DFT results

regular As-As bond with added F near the interface of Al2O3 on As-terminated In0.5Ga0.5As(001), 1.2 Å into the In0.5Ga0.5As from interface 1, the upper As-terminated (001) face of In0.5Ga0.5As against Al2O3 | HISS (remark: one site in one model; the passivant doesn't stay bonded at the defect; includes a wider rearrangement of the stack; the same calculation in HSE06 missed its lab check) | thermodynamic charge-state transition energy (0/-1) from the valence band top of In0.5Ga0.5As: 0.10 eV
isolated slab with 6 metal-atom layers built from bulk P21/c Hf0.5Zr0.5O2 in the (100) orientation, Hf and Zr in alternate planes, with 1 NH3 taken up on each face per 27 Å² cell | PBEsol on r2SCAN+rVV10 geometries (remark: not checked against measurements) | γ_surf (mean of both faces, relative to the crystal and free NH3 at 0 K): 0.81 J/m² | energy above the monoclinic bulk (space group P21/c), with NH3 referenced to the free molecule at 0 K: 230.3 meV per cation | [E(slab + n NH3) − E(bare slab) − n E(NH3)]/n: -1.524 eV
(111)-oriented TiN with O on every N site of the next growth layer and H attached to one of every three such O atoms, surface Ti atom (bonded to 3 O, and to O and N of the adsorbate; 0.8 Å above the adsorbate-free surface's top heavy atom) beside intact adsorbed NO, coverage 1.08 per nm² | r2SCAN on r2SCAN+rVV10 geometries (remark: an idealized termination; a bond of the surface opens) | initial-state Bader charge of Ti (no core hole): 2.20 e | Q_Bader of Ti (final state, incl. core-hole charge): 1.89 e
bixbyite In2O3 in Ia-3, cubic, point defect S(O) | HSE06 | distance between S and its nearest neighbor In in the 0 charge state: 2.35 Å | Δr(S) from the lattice site, q = 0: 0.22 Å